Relaxed structures from a DFT study of Zr(C2H4)F3 adsorbed on Al-terminated D023-ZrAl3(110)

They can include metastable forms and reference structures, such as a clean host or a free molecule. Learned potentials proposed many of the starting structures, and made any amorphous part.

A slab (Al66C2F3H4Zr19), relaxed in rev-vdW-DF2 with the first 48 atoms held:
94
Lattice="12.1265 0 0 -0.2084 12.1247 0 0 0 25" pbc="T T F"
Al 6.063 0 6
Al 0.993 1.01 6
Al 8.05 2.021 6
Al 2.979 3.031 6
Al 10.036 4.042 6
Al 4.966 5.052 6
Al -0.104 6.062 6
Al 6.952 7.073 6
Al 1.882 8.083 6
Al 8.938 9.094 6
Al 3.869 10.104 6
Al 10.925 11.114 6
Al 3.529 0.505 7.417
Zr 10.662 1.439 7.417
Zr 5.437 2.602 7.417
Al 0.444 3.537 7.417
Al 7.502 4.546 7.417
Zr 2.508 5.481 7.417
Zr 9.41 6.644 7.417
Al 4.416 7.579 7.417
Al 11.474 8.588 7.417
Zr 6.481 9.523 7.417
Zr 1.256 10.685 7.417
Al 8.389 11.62 7.417
Al 6.063 0 8.834
Al 0.993 1.01 8.834
Al 8.05 2.021 8.834
Al 2.979 3.031 8.834
Al 10.036 4.042 8.834
Al 4.966 5.052 8.834
Al -0.104 6.062 8.834
Al 6.952 7.073 8.834
Al 1.882 8.083 8.834
Al 8.938 9.094 8.834
Al 3.869 10.104 8.834
Al 10.925 11.114 8.834
Zr 3.451 0.581 10.25
Al 10.584 1.516 10.25
Al 5.515 2.525 10.25
Zr 0.522 3.46 10.25
Zr 7.423 4.623 10.25
Al 2.43 5.558 10.25
Al 9.488 6.567 10.25
Zr 4.495 7.502 10.25
Zr 11.396 8.665 10.25
Al 6.403 9.599 10.25
Al 1.334 10.608 10.25
Zr 8.467 11.543 10.25
Al 8.044 2.021 11.57
Al 10.035 4.043 11.606
Al -0.101 6.065 11.601
Al 1.883 8.088 11.565
Al 3.876 10.106 11.581
Al 5.854 12.116 11.582
Al 1.006 1.039 11.723
Al 2.954 3.019 11.721
Al 4.964 5.052 11.693
Al 6.942 7.061 11.706
Al 8.959 9.111 11.727
Al 10.931 11.129 11.678
Zr 10.634 1.466 13.049
Zr 5.43 2.574 13.03
Zr 2.489 5.503 13.045
Zr 9.424 6.645 13.017
Zr 1.283 10.69 13.033
Zr 6.487 9.507 13.062
Al 7.433 4.6 13.334
Al 3.458 0.573 13.426
Al 0.429 3.544 13.444
Al 11.41 8.675 13.369
Al 8.473 11.52 13.444
Al 4.506 7.499 13.457
Al 8.015 1.986 14.206
Al 1.914 8.11 14.195
Al 3.889 10.101 14.231
Al 5.858 12.105 14.232
Al 9.936 4.025 14.378
Al -0.059 6.13 14.359
Al 10.977 11.163 14.442
Al 0.993 1.057 14.538
Al 2.937 3.031 14.534
Al 4.949 5.011 14.47
Al 6.968 7.031 14.616
Al 8.926 9.06 14.682
Zr 9.593 6.681 16.144
F 9.631 4.538 16.168
F 11.705 6.358 16.184
F 7.493 6.6 16.402
H 9.739 10.007 16.786
C 9.158 9.073 16.856
H 8.112 9.32 17.089
C 9.758 8.1 17.822
H 10.803 8.293 18.096
H 9.146 7.844 18.696

A slab (Al66C2F3H4Zr19), relaxed in rev-vdW-DF2 with the first 48 atoms held:
94
Lattice="12.1265 0 0 -0.2084 12.1247 0 0 0 25" pbc="T T F"
Al 6.063 0 6
Al 0.993 1.01 6
Al 8.05 2.021 6
Al 2.979 3.031 6
Al 10.036 4.042 6
Al 4.966 5.052 6
Al -0.104 6.062 6
Al 6.952 7.073 6
Al 1.882 8.083 6
Al 8.938 9.094 6
Al 3.869 10.104 6
Al 10.925 11.114 6
Al 3.529 0.505 7.417
Zr 10.662 1.439 7.417
Zr 5.437 2.602 7.417
Al 0.444 3.537 7.417
Al 7.502 4.546 7.417
Zr 2.508 5.481 7.417
Zr 9.41 6.644 7.417
Al 4.416 7.579 7.417
Al 11.474 8.588 7.417
Zr 6.481 9.523 7.417
Zr 1.256 10.685 7.417
Al 8.389 11.62 7.417
Al 6.063 0 8.834
Al 0.993 1.01 8.834
Al 8.05 2.021 8.834
Al 2.979 3.031 8.834
Al 10.036 4.042 8.834
Al 4.966 5.052 8.834
Al -0.104 6.062 8.834
Al 6.952 7.073 8.834
Al 1.882 8.083 8.834
Al 8.938 9.094 8.834
Al 3.869 10.104 8.834
Al 10.925 11.114 8.834
Zr 3.451 0.581 10.25
Al 10.584 1.516 10.25
Al 5.515 2.525 10.25
Zr 0.522 3.46 10.25
Zr 7.423 4.623 10.25
Al 2.43 5.558 10.25
Al 9.488 6.567 10.25
Zr 4.495 7.502 10.25
Zr 11.396 8.665 10.25
Al 6.403 9.599 10.25
Al 1.334 10.608 10.25
Zr 8.467 11.543 10.25
Al 6.062 0.013 11.566
Al 8.053 2.025 11.58
Al 10.035 4.041 11.579
Al -0.1 6.061 11.578
Al 1.885 8.077 11.62
Al 3.873 10.106 11.591
Al 1.004 1.024 11.688
Al 2.967 3.019 11.737
Al 4.968 5.074 11.727
Al 6.927 7.062 11.723
Al 8.935 9.095 11.694
Al 10.904 11.096 11.706
Zr 5.464 2.62 13.029
Zr 9.414 6.622 13.034
Zr 1.274 10.676 13.034
Zr 10.664 1.432 13.052
Zr 2.494 5.493 13.07
Zr 6.46 9.556 13.051
Al 3.497 0.588 13.257
Al 0.559 3.433 13.412
Al 7.436 4.627 13.424
Al 4.408 7.588 13.441
Al 11.4 8.643 13.353
Al 8.458 11.559 13.422
Al 6.103 0.057 14.205
Al 8.064 2.039 14.225
Al 10.048 4.028 14.228
Al 12.001 6.021 14.219
Al 3.948 10.189 14.345
Al 1.806 8.041 14.397
Al 0.943 0.95 14.546
Al 4.968 5.1 14.539
Al 6.918 7.082 14.532
Al 8.921 9.073 14.476
Al 10.895 11.104 14.61
Al 3.038 3.039 14.705
Zr 1.452 10.684 15.94
F 1.564 8.559 16.206
F 3.532 10.548 16.187
F 11.526 10.771 16.402
C 2.755 2.019 16.475
C 1.609 0.994 16.563
H 3.729 1.512 16.585
H 0.683 1.478 16.925
H 2.68 2.767 17.284
H 1.809 0.261 17.404

A slab (Al66C2F3H4Zr19), relaxed in rev-vdW-DF2 with the first 48 atoms held:
94
Lattice="12.1265 0 0 -0.2084 12.1247 0 0 0 25" pbc="T T F"
Al 6.063 0 6
Al 0.993 1.01 6
Al 8.05 2.021 6
Al 2.979 3.031 6
Al 10.036 4.042 6
Al 4.966 5.052 6
Al -0.104 6.062 6
Al 6.952 7.073 6
Al 1.882 8.083 6
Al 8.938 9.094 6
Al 3.869 10.104 6
Al 10.925 11.114 6
Al 3.529 0.505 7.417
Zr 10.662 1.439 7.417
Zr 5.437 2.602 7.417
Al 0.444 3.537 7.417
Al 7.502 4.546 7.417
Zr 2.508 5.481 7.417
Zr 9.41 6.644 7.417
Al 4.416 7.579 7.417
Al 11.474 8.588 7.417
Zr 6.481 9.523 7.417
Zr 1.256 10.685 7.417
Al 8.389 11.62 7.417
Al 6.063 0 8.834
Al 0.993 1.01 8.834
Al 8.05 2.021 8.834
Al 2.979 3.031 8.834
Al 10.036 4.042 8.834
Al 4.966 5.052 8.834
Al -0.104 6.062 8.834
Al 6.952 7.073 8.834
Al 1.882 8.083 8.834
Al 8.938 9.094 8.834
Al 3.869 10.104 8.834
Al 10.925 11.114 8.834
Zr 3.451 0.581 10.25
Al 10.584 1.516 10.25
Al 5.515 2.525 10.25
Zr 0.522 3.46 10.25
Zr 7.423 4.623 10.25
Al 2.43 5.558 10.25
Al 9.488 6.567 10.25
Zr 4.495 7.502 10.25
Zr 11.396 8.665 10.25
Al 6.403 9.599 10.25
Al 1.334 10.608 10.25
Zr 8.467 11.543 10.25
Al 6.068 0.001 11.58
Al 8.052 2.019 11.582
Al 10.03 4.037 11.566
Al 12.02 6.057 11.608
Al 1.883 8.083 11.613
Al 3.877 10.112 11.567
Al 1.01 1.032 11.708
Al 2.967 3.027 11.719
Al 4.969 5.071 11.72
Al 6.948 7.056 11.703
Al 8.946 9.099 11.711
Al 10.928 11.113 11.689
Zr 5.456 2.59 13.034
Zr 6.492 9.513 13.048
Zr 1.3 10.703 12.994
Zr 10.669 1.406 13.068
Zr 2.479 5.505 13.053
Zr 9.415 6.626 13.057
Al 11.456 8.636 13.218
Al 3.491 0.578 13.389
Al 0.505 3.465 13.414
Al 7.435 4.592 13.398
Al 4.449 7.532 13.428
Al 8.517 11.488 13.484
Al 8.054 1.99 14.227
Al 10.009 4.005 14.197
Al 3.891 10.13 14.204
Al 5.88 12.115 14.226
Al 12.005 5.977 14.361
Al 1.892 8.135 14.382
Al 1.057 1.025 14.513
Al 2.979 3.035 14.528
Al 4.953 5.05 14.52
Al 6.906 7.028 14.488
Al 11.046 11.134 14.632
Al 8.828 9.018 14.705
Zr 11.223 8.448 16.052
F 1.27 8.468 16.11
F 11.725 6.364 16.164
F 11.356 10.567 16.38
H 7.954 8.572 16.841
C 8.948 9.043 16.896
H 8.839 10.114 17.115
C 9.891 8.335 17.807
H 9.625 7.299 18.056
H 10.255 8.898 18.675

A slab (Al66C2F3H4Zr19), relaxed in rev-vdW-DF2 with the first 48 atoms held:
94
Lattice="12.1265 0 0 -0.2084 12.1247 0 0 0 25" pbc="T T F"
Al 6.063 0 6
Al 0.993 1.01 6
Al 8.05 2.021 6
Al 2.979 3.031 6
Al 10.036 4.042 6
Al 4.966 5.052 6
Al -0.104 6.062 6
Al 6.952 7.073 6
Al 1.882 8.083 6
Al 8.938 9.094 6
Al 3.869 10.104 6
Al 10.925 11.114 6
Al 3.529 0.505 7.417
Zr 10.662 1.439 7.417
Zr 5.437 2.602 7.417
Al 0.444 3.537 7.417
Al 7.502 4.546 7.417
Zr 2.508 5.481 7.417
Zr 9.41 6.644 7.417
Al 4.416 7.579 7.417
Al 11.474 8.588 7.417
Zr 6.481 9.523 7.417
Zr 1.256 10.685 7.417
Al 8.389 11.62 7.417
Al 6.063 0 8.834
Al 0.993 1.01 8.834
Al 8.05 2.021 8.834
Al 2.979 3.031 8.834
Al 10.036 4.042 8.834
Al 4.966 5.052 8.834
Al -0.104 6.062 8.834
Al 6.952 7.073 8.834
Al 1.882 8.083 8.834
Al 8.938 9.094 8.834
Al 3.869 10.104 8.834
Al 10.925 11.114 8.834
Zr 3.451 0.581 10.25
Al 10.584 1.516 10.25
Al 5.515 2.525 10.25
Zr 0.522 3.46 10.25
Zr 7.423 4.623 10.25
Al 2.43 5.558 10.25
Al 9.488 6.567 10.25
Zr 4.495 7.502 10.25
Zr 11.396 8.665 10.25
Al 6.403 9.599 10.25
Al 1.334 10.608 10.25
Zr 8.467 11.543 10.25
Al 8.048 2.022 11.607
Al 10.035 4.047 11.57
Al -0.096 6.063 11.582
Al 1.88 8.075 11.581
Al 3.863 10.103 11.565
Al 5.852 12.121 11.602
Al 0.978 1.004 11.677
Al 2.962 3.01 11.727
Al 4.978 5.062 11.706
Al 6.952 7.074 11.693
Al 8.951 9.119 11.72
Al 10.896 11.101 11.723
Zr 10.634 1.468 13.049
Zr 5.435 2.587 13.018
Zr 9.437 6.652 13.03
Zr 6.459 9.541 13.045
Zr 1.251 10.657 13.033
Zr 2.524 5.474 13.061
Al 7.445 4.613 13.334
Al 3.44 0.566 13.366
Al 0.544 3.456 13.442
Al 11.404 8.657 13.426
Al 8.381 11.636 13.443
Al 4.497 7.491 13.456
Al 10.069 4.077 14.206
Al -0.085 6.059 14.231
Al 1.885 8.061 14.231
Al 3.842 10.071 14.194
Al 0.945 0.958 14.441
Al 8.063 2.122 14.38
Al 5.788 12.079 14.359
Al 6.992 7.09 14.47
Al 8.938 9.137 14.533
Al 10.877 11.114 14.537
Al 5.007 5.037 14.617
Al 3.012 3.045 14.679
Zr 5.399 2.418 16.145
F 5.761 0.312 16.185
F 7.544 2.418 16.169
F 5.442 4.518 16.404
H 2.076 2.207 16.776
C 2.996 2.809 16.852
H 2.728 3.849 17.085
C 3.978 2.224 17.819
H 3.802 1.175 18.091
H 4.223 2.839 18.694

A slab (Al66C2F3H4Zr19), relaxed in rev-vdW-DF2 with the first 48 atoms held:
94
Lattice="12.1265 0 0 -0.2084 12.1247 0 0 0 25" pbc="T T F"
Al 6.063 0 6
Al 0.993 1.01 6
Al 8.05 2.021 6
Al 2.979 3.031 6
Al 10.036 4.042 6
Al 4.966 5.052 6
Al -0.104 6.062 6
Al 6.952 7.073 6
Al 1.882 8.083 6
Al 8.938 9.094 6
Al 3.869 10.104 6
Al 10.925 11.114 6
Al 3.529 0.505 7.417
Zr 10.662 1.439 7.417
Zr 5.437 2.602 7.417
Al 0.444 3.537 7.417
Al 7.502 4.546 7.417
Zr 2.508 5.481 7.417
Zr 9.41 6.644 7.417
Al 4.416 7.579 7.417
Al 11.474 8.588 7.417
Zr 6.481 9.523 7.417
Zr 1.256 10.685 7.417
Al 8.389 11.62 7.417
Al 6.063 0 8.834
Al 0.993 1.01 8.834
Al 8.05 2.021 8.834
Al 2.979 3.031 8.834
Al 10.036 4.042 8.834
Al 4.966 5.052 8.834
Al -0.104 6.062 8.834
Al 6.952 7.073 8.834
Al 1.882 8.083 8.834
Al 8.938 9.094 8.834
Al 3.869 10.104 8.834
Al 10.925 11.114 8.834
Zr 3.451 0.581 10.25
Al 10.584 1.516 10.25
Al 5.515 2.525 10.25
Zr 0.522 3.46 10.25
Zr 7.423 4.623 10.25
Al 2.43 5.558 10.25
Al 9.488 6.567 10.25
Zr 4.495 7.502 10.25
Zr 11.396 8.665 10.25
Al 6.403 9.599 10.25
Al 1.334 10.608 10.25
Zr 8.467 11.543 10.25
Al 1.885 8.087 11.55
Al 8.046 2.022 11.569
Al 10.04 4.045 11.607
Al 12.018 6.068 11.645
Al 3.879 10.106 11.581
Al 5.855 12.116 11.583
Al 1.004 1.037 11.722
Al 2.953 3.019 11.721
Al 4.961 5.053 11.697
Al 6.937 7.056 11.707
Al 8.953 9.109 11.708
Al 10.927 11.119 11.692
Zr 5.428 2.573 13.031
Zr 2.486 5.504 13.04
Zr 9.425 6.637 13.009
Zr 1.284 10.691 13.032
Zr 10.636 1.463 13.05
Zr 6.501 9.497 13.08
Al 7.426 4.602 13.34
Al 3.453 0.578 13.436
Al 0.436 3.545 13.421
Al 11.438 8.645 13.357
Al 4.522 7.484 13.474
Al 8.47 11.533 13.453
Al 8.012 1.986 14.205
Al 1.935 8.115 14.169
Al 3.893 10.103 14.229
Al 5.852 12.102 14.232
Al 9.948 4.006 14.371
Al 0.986 1.053 14.539
Al 2.931 3.039 14.535
Al 4.94 5.005 14.479
Al -0.079 6.113 14.452
Al 10.962 11.134 14.469
Al 6.974 7.008 14.621
Al 8.97 9.086 14.612
Zr 9.736 6.5 16.125
F 9.696 4.396 16.223
F 7.596 6.532 16.336
F 9.398 8.604 16.371
H 0.874 6.907 16.579
C 0.044 6.192 16.679
H 0.454 5.173 16.758
C 11.221 6.553 17.762
H 11.336 7.555 18.19
H 11.028 5.788 18.525
